Simulation summary

| compound | symmetry | system | method | remark | result |
|---|---|---|---|---|---|
| copper | Fm3̄m | isolated 2.28 nm thick (110) slab, 18 atomic layers thick, [001] transport direction, T = 300 K | PBEsol on rescaled r2SCAN geometries | not checked against measurements | ballistic-limit G/W (chemical potential shift Δμ = -0.2 eV) 28.4 G₀/nm; ballistic-limit G/W (chemical potential shift Δμ = -0.1 eV) 28.4 G₀/nm; ballistic-limit G/W (chemical potential shift Δμ = +0.1 eV) 28.5 G₀/nm; ballistic-limit G/W (chemical potential shift Δμ = +0.2 eV) 28.4 G₀/nm |
| Ir | Fm-3m | free-standing 0.68 nm thick (110) film, 5 atomic layers, 300 K, current along [1-10] | RPBE on rescaled r2SCAN geometries | not checked against measurements; functionals differ widely on its moments | Sharvin conductance per unit width 14.6 G₀/nm; Sharvin conductance per unit area 1.65 ×10¹⁵ S/m²; per-area ballistic conductance ratio (G/A)/(G/A)_bulk 0.827; conductivity ratio σ/σ_bulk assuming equal, constant relaxation times 0.541; relative contribution of the majority spin channel to the total ballistic conductance 49 % |